Computed values

At the DFT-r2SCAN level, AsP (space group No. 198) shows a density of 4.03 g/cm³ and a cohesive energy of 3.04 eV/atom.
According to r2SCAN+U+rVV10, Mn12F23 (space group No. 44) has a volume of 13.2 Å³/atom.